First-principles data

## A7 antimony
PBE+D3(BJ) results
lowest optical phonon frequency at Γ (imaginary shown as negative): 96.15 cm-1

## tetradymite-type Sb$_{2}$SeTe$_{2}$
PBE+D3(BJ) results
lowest optical phonon frequency at Γ (imaginary shown as negative): 49.41 cm-1

## ordered In$_{0.5}$Ga$_{0.5}$Sb (No. 156)
PET-OMat-S (machine-learned potential) results
lowest optical phonon frequency at Γ (imaginary shown as negative): 31.58 cm-1

## PtTaSi (No. 216), keeping the TaNiSi lattice
MACE-MPA-0 (machine-learned potential) results
lowest optical phonon frequency at Γ (imaginary shown as negative): 248.1 cm-1

## wurtzite magnesium telluride
PBEsol results
lowest optical phonon frequency at Γ (imaginary shown as negative): 36.30 cm-1
average high-frequency dielectric constant: 5.573
direction-averaged n(0): 2.361
birefringence Δn (n$_{e}$ − n$_{o}$): 0.028

## Ca2SnPCl3 (P4/mmm)
PET-MAD-S 1.6 (machine-learned potential) results
lowest optical phonon frequency at Γ (imaginary shown as negative): -83.10 cm-1

## TiHfSr$_{2}$O$_{6}$ (No. 87)
MACE-MPA-0 (machine-learned potential) results
lowest optical phonon frequency at Γ (imaginary shown as negative): -39.69 cm-1

## LiSbSe$_{2}$ (No. 166)
PBE+D3 results
lowest optical phonon frequency at Γ (imaginary shown as negative): 48.04 cm-1

## L11 CuNi, external pressure of 4.5 GPa
EAM (force field) results
lowest optical phonon frequency at Γ (imaginary shown as negative): 126.0 cm-1

## willemite-II silicon nitride, uniaxial [111] strain of +2%, laterally clamped
GFN1-xTB (tight binding) results
lowest optical phonon frequency at Γ (imaginary shown as negative): 235.2 cm-1

## MoTa$_{3}$ (No. 123), -2.25% (001) biaxial strain
PET-OMAD-S (machine-learned potential) results
lowest optical phonon frequency at Γ (imaginary shown as negative): 117.6 cm-1

## low cristobalite (silica), external pressure of 6 GPa
PBE+D3(BJ)-ATM results
lowest optical phonon frequency at Γ (imaginary shown as negative): 88.47 cm-1

## InScY$_{2}$N$_{4}$ (No. 8), -1% (001) biaxial strain
r2SCAN results
lowest optical phonon frequency at Γ (imaginary shown as negative): 117.6 cm-1
average high-frequency dielectric constant: 8.200
direction-averaged n(0): 2.864

## Hf$_{3}$S$_{4}$Se$_{2}$ (No. 164)
PBE+D3(BJ) results
lowest optical phonon frequency at Γ (imaginary shown as negative): 20.48 cm-1

## WZ indium phosphide, external pressure of 1.5 GPa
PBEsol results
lowest optical phonon frequency at Γ (imaginary shown as negative): 48.01 cm-1

## Al2NP (P3m1), on the lattice of Ga2NP
MACE-MPA-0 (machine-learned potential) results
lowest optical phonon frequency at Γ (imaginary shown as negative): 162.9 cm-1

## ScInTe3, sheet
MACE-MPA-0 (machine-learned potential) results
lowest optical phonon frequency at Γ (imaginary shown as negative): 21.18 cm-1

## CrTiC$_{2}$ (No. 166), uniaxial strain ε = -3.6% along [0001]
PBEsol results
lowest optical phonon frequency at Γ (imaginary shown as negative): 198.2 cm-1

## AgRbBr$_{2}$ (No. 164)
PBE+D3(BJ) results
lowest optical phonon frequency at Γ (imaginary shown as negative): 53.00 cm-1

## Na$_{2}$HCl (No. 166), +0.5% (10$\bar{1}$0) biaxial strain
PBEsol+D3(BJ) results
lowest optical phonon frequency at Γ (imaginary shown as negative): 150.6 cm-1

## defect chalcopyrite zinc gallium selenide (No. 82), -1% (001) biaxial strain
PBEsol results
lowest optical phonon frequency at Γ (imaginary shown as negative): 77.66 cm-1
average high-frequency dielectric constant: 8.106
direction-averaged n(0): 2.847

## hcp cadmium, +2% (0001) biaxial strain
AM05 results
lowest optical phonon frequency at Γ (imaginary shown as negative): 49.41 cm-1

## ordered ZnS$_{0.5}$Se$_{0.5}$ (No. 156)
LDA results
lowest optical phonon frequency at Γ (imaginary shown as negative): 34.65 cm-1

## CuAl$_{2}$ (No. 164), +2% biaxial strain in (0001), no Poisson relaxation
PET-OMat-S (machine-learned potential) results
lowest optical phonon frequency at Γ (imaginary shown as negative): 134.4 cm-1

## wurtzite GaP (P63mc), +2% biaxial strain in the (10-10) plane
vdW-DF-cx results
lowest optical phonon frequency at Γ (imaginary shown as negative): 73.22 cm-1

## Si$_{2}$N$_{2}$O (disilicon dinitride oxide) (No. 36), uniaxial [100] strain of +2.4%, laterally clamped
LDA results
lowest optical phonon frequency at Γ (imaginary shown as negative): 181.5 cm-1
average high-frequency dielectric constant: 3.373
direction-averaged n(0): 1.837
lab value: unstrained Si2N2O (sinoite, Cmc21): refractive index 1.74 (at 589 nm, least principal value)

## Pd$_{3}$CoB$_{2}$ (No. 42)
MACE-MPA-0 (machine-learned potential) results
lowest optical phonon frequency at Γ (imaginary shown as negative): -145.5 cm-1

## YScO$_{3}$ (No. 156)
SevenNet-l3i5 (machine-learned potential) results
lowest optical phonon frequency at Γ (imaginary shown as negative): 143.5 cm-1

## Ga2YN3 (Immm)
SevenNet-0 (machine-learned potential) results
lowest optical phonon frequency at Γ (imaginary shown as negative): -221.1 cm-1

## 4H-silicon carbide, +0.75% (0001) biaxial strain
MEAM (force field) results
lowest optical phonon frequency at Γ (imaginary shown as negative): 147.1 cm-1

## ordered Hg$_{0.5}$Zn$_{0.5}$Se (No. 156)
Stillinger-Weber (force field) results
lowest optical phonon frequency at Γ (imaginary shown as negative): 25.01 cm-1

## Li2TaNbO6 (R-3), -3.6% uniaxial strain along [0001]
PBEsol results
lowest optical phonon frequency at Γ (imaginary shown as negative): -112.2 cm-1
average high-frequency dielectric constant: 5.918
direction-averaged n(0): 2.433
birefringence Δn (n$_{e}$ − n$_{o}$): 0.051